Compound	Space group	System	Functional	Remark	Result
Cl4Cs3NpO2	C2/c	(100) surface plane, outermost layer half a layer of Cs, subsurface Cl	r²SCAN+rVV10	-	filled surface states above valence top 0.16 eV; empty surface states below conduction bottom 0.13 eV; tensile surface stress averaged over directions -0.1 N/m
SrCaF4	R-3m	S on F's site, site 6c at 0 0 0.13, in the growth that favours it most	r²SCAN with HSE06 band edges	further charges may be stable	formation energy with Fermi level in mid gap 3.04 eV